GLLB-SC predicts that monoclinic SnSi2O6 (C2, No. 5) ((001) plane strained biaxially by +1.6%) (remark: doubtful) has a hole effective mass m_h* harmonically averaged over directions of 3.798 mₑ.
PBEsol predicts that monoclinic WO3 (P2_1/c, No. 14) (remark: doubtful) has a hole effective mass m_h* harmonically averaged over directions of 2.189 mₑ.
rSCAN predicts that monoclinic SnPbGe3SiN8 (Pm, No. 6) (remark: doubtful) has a hole effective mass m_h* harmonically averaged over directions of 1.503 mₑ.
rev-vdW-DF2 predicts that orthorhombic AlB3N4 (Imm2, No. 44) (pressurized to 4.5 GPa) (remark: doubtful) has a hole effective mass m_h* harmonically averaged over directions of 1.124 mₑ.
LDA gives tetragonal ScGa2AlN4 (P-42m, No. 111) a hole effective mass m_h* harmonically averaged over directions of 1.585 mₑ.
PBE+D3 predicts that monoclinic ordered BiI0.5Br0.5 (Cm, No. 8) (shear strain of +3% between the [100] and [010] directions) has a hole effective mass m_h* harmonically averaged over directions of 0.538 mₑ, a ΔE vs. the undeformed cell of 1.991 meV atom⁻¹ and a shear stress τ of 0.567 GPa.
r2SCAN gives orthorhombic Ga2In3AlN6 (Amm2, No. 38) (using the Sc2In3AlN6 cell parameters) a hole effective mass m_h* harmonically averaged over directions of 0.574 mₑ.
r2SCAN gives monoclinic LuInTa2O8 (P2, No. 3) ((001) plane strained biaxially by -1.5%) a hole effective mass m_h* harmonically averaged over directions of 1.500 mₑ, a ΔE vs. the undeformed cell of 5.086 meV atom⁻¹ and a direction-averaged in-plane stress σ_ip (positive for tension) of -4.526 GPa.
PBEsol gives monoclinic SnSSe (Cc, No. 9) (+0.8% uniaxial strain parallel to [010]) (remark: doubtful) a hole effective mass m_h* harmonically averaged over directions of 0.440 mₑ.
RPBE gives orthorhombic CuIn5S4Se4 (Cmm2, No. 35) (remark: doubtful: the gap is so narrow that the bands may be inverted) a hole effective mass m_h* harmonically averaged over directions of 1.327 mₑ.
r2SCAN gives rhombohedral MgZn5O6 (R3, No. 146) a hole effective mass m_h* harmonically averaged over directions of 0.716 mₑ.
PBEsol gives monoclinic SnGeSi6O16 (C2, No. 5) a hole effective mass m_h* harmonically averaged over directions of 3.213 mₑ.
PBE gives monoclinic La4N3F3 (P2/m, No. 10) ((001) plane strained biaxially by -3%) a hole effective mass m_h* harmonically averaged over directions of 1.266 mₑ, a ΔE vs. the undeformed cell of 10.50 meV atom⁻¹ and a direction-averaged in-plane stress σ_ip (positive for tension) of -3.178 GPa.
r2SCAN gives tetragonal BaTiO3 (P4mm, No. 99) ([001] axis strained by +1.6%, remaining dimensions unchanged) (remark: doubtful) a hole effective mass m_h* harmonically averaged over directions of 1.307 mₑ.
PBEsol predicts that orthorhombic Cd3HgS2Se2 (Pmm2, No. 25) (remark: doubtful: the gap is so narrow that the bands may be inverted) has a hole effective mass m_h* harmonically averaged over directions of 0.109 mₑ.
LDA (VWN) predicts that TiSnS4 (P-3m1) (remark: doubtful: the gap is so narrow that the bands may be inverted) has a hole effective mass m_h* harmonically averaged over directions of 0.726 mₑ.